{"formula": "aluminum nitride", "case": "Ca-Zr pair (CaAl–ZrAl), charge +1, spin 1/2, about C1 symmetry, nucleus: Al with 4 N at 1.85 to 1.90 Å, 1.9 Å from the atom with the most spin, the higher in isotropic coupling's size of 2 such", "xc": "DD-PBE0 on HSE06 geometries", "remark": "the isotropic part lacks core polarization", "²⁷Al isotropic hyperfine coupling constant [MHz]": -28.4, "²⁷Al anisotropic hyperfine constant b (A∥ = a + 2b) [MHz]": 0.83}
{"formula": "alpha-aluminum oxide", "sg": "R3̄c", "case": "C-Ca pair (CO–CaAl), charge -1, spin 1, about C1 symmetry, nucleus: Al with 5 O at 1.85 to 1.98 Å and 1 C at 2.08 Å, 2.08 Å from the atom with the most spin", "xc": "PBEsol on HSE06 geometries", "remark": "the isotropic part lacks core polarization", "²⁷Al isotropic hyperfine coupling constant [MHz]": 37.5, "²⁷Al anisotropic hyperfine constant b (A∥ = a + 2b) [MHz]": 5.73}